tetragonal CaPd₉Y₂ in P4/mmm
functional: DFT-r2SCAN
ε2^inter(3 eV): 19
ε2^inter(5 eV): 9.5

monoclinic Hf₂PZn in P2₁/m
functional: DFT-r2SCAN
ε2^inter(3 eV): 14
ε2^inter(5 eV): 10

orthorhombic Ag₄Ga₄Y₃ in Immm
functional: DFT-r2SCAN
ε2^inter(3 eV): 9.8
ε2^inter(5 eV): 7.4

Zr2Mn2In in Cmmm
functional: DFT-r2SCAN
ε2^inter(3 eV): 14
ε2^inter(5 eV): 7.9

cubic Mo₃Ru in Pm3̄n
functional: DFT-r2SCAN
ε2^inter(0.5 eV): 190
ε2^inter(0.75 eV): 123
ε2^inter(1 eV): 66
ε2^inter(1.25 eV): 51
ε2^inter(1.5 eV): 48
ε2^inter(2 eV): 37

orthorhombic RhSc₃ in Pnma
functional: DFT-r2SCAN
ε2^inter(3 eV): 14
ε2^inter(5 eV): 6.1

La2Ni4GeP3 in P-4m2
functional: DFT-r2SCAN
ε2^inter(0.5 eV): 43
ε2^inter(0.75 eV): 32
ε2^inter(1 eV): 23
ε2^inter(1.25 eV): 18
ε2^inter(1.5 eV): 15
ε2^inter(2 eV): 15

BaMg2Ag in Cmcm
functional: DFT-r2SCAN
ε2^inter(0.5 eV): 64
ε2^inter(0.75 eV): 44
ε2^inter(1 eV): 30
ε2^inter(1.25 eV): 21
ε2^inter(1.5 eV): 15
ε2^inter(2 eV): 16

rhombohedral PtRh₂Ru in R3̄m
functional: DFT-r2SCAN
ε2^inter(0.5 eV): 180
ε2^inter(0.75 eV): 126
ε2^inter(1 eV): 110
ε2^inter(1.25 eV): 68
ε2^inter(1.5 eV): 46
ε2^inter(2 eV): 31

tetragonal Ca₃N₃Ni₄Si₄ in I4/mmm
functional: DFT-r2SCAN
ε2^inter(3 eV): 6.5
ε2^inter(5 eV): 6.5

hexagonal Ga₃Hf₃Pd₂Rh in P6̄
functional: DFT-r2SCAN
ε2^inter(3 eV): 16
ε2^inter(5 eV): 11

orthorhombic Pd₄PtTi in Cmmm
functional: DFT-r2SCAN
ε2^inter(0.5 eV): 57
ε2^inter(0.75 eV): 48
ε2^inter(1 eV): 45
ε2^inter(1.25 eV): 41
ε2^inter(1.5 eV): 39
ε2^inter(2 eV): 39

tetragonal BaCa₂Mg₂ in P4/mbm
functional: DFT-r2SCAN
ε2^inter(0.5 eV): 88
ε2^inter(0.75 eV): 44
ε2^inter(1 eV): 26
ε2^inter(1.25 eV): 19
ε2^inter(1.5 eV): 12
ε2^inter(2 eV): 8.7

orthorhombic Ga₂Sc₅Sn₂ in Cmce
functional: DFT-r2SCAN
ε2^inter(0.5 eV): 52
ε2^inter(0.75 eV): 43
ε2^inter(1 eV): 41
ε2^inter(1.25 eV): 33
ε2^inter(1.5 eV): 23
ε2^inter(2 eV): 12

monoclinic Pd₅Si in Cm
functional: DFT-r2SCAN
ε2^inter(0.5 eV): 45
ε2^inter(0.75 eV): 43
ε2^inter(1 eV): 35
ε2^inter(1.25 eV): 29
ε2^inter(1.5 eV): 24
ε2^inter(2 eV): 16

Mg2Rh3Sb in Cmmm
functional: DFT-r2SCAN
ε2^inter(3 eV): 11
ε2^inter(5 eV): 7.9

orthorhombic S₂SeY₃ in Immm
functional: DFT-r2SCAN
ε2^inter(0.5 eV): 83
ε2^inter(0.75 eV): 17
ε2^inter(1 eV): 6.9
ε2^inter(1.25 eV): 4.0
ε2^inter(1.5 eV): 2.7
ε2^inter(2 eV): 1.7

tetragonal LaNiRhSbSn in P4/nmm
functional: DFT-r2SCAN
ε2^inter(3 eV): 11
ε2^inter(5 eV): 7.9

orthorhombic BiLaSb in Cmce
functional: r2SCAN+rVV10
ε2^inter(3 eV): 15
ε2^inter(5 eV): 8.9

tetragonal CCaCuMn in P4/nmm
functional: DFT-r2SCAN
ε2^inter(3 eV): 6.7
ε2^inter(5 eV): 7.4

monoclinic CaSc₅Se₆ in C2/m
functional: DFT-r2SCAN
ε2^inter(3 eV): 0.89
ε2^inter(5 eV): 7.8

tetragonal Ag₂RuY₂ in I4/mmm
functional: DFT-r2SCAN
ε2^inter(0.5 eV): 37
ε2^inter(0.75 eV): 59
ε2^inter(1 eV): 57
ε2^inter(1.25 eV): 30
ε2^inter(1.5 eV): 19
ε2^inter(2 eV): 16

monoclinic BaBi₂Sn₆ in C2/m
functional: r2SCAN+rVV10
ε2^inter(0.5 eV): 56
ε2^inter(0.75 eV): 46
ε2^inter(1 eV): 48
ε2^inter(1.25 eV): 48
ε2^inter(1.5 eV): 40
ε2^inter(2 eV): 32

monoclinic PtRh₂W₂ in C2/c
functional: DFT-r2SCAN
ε2^inter(3 eV): 28
ε2^inter(5 eV): 12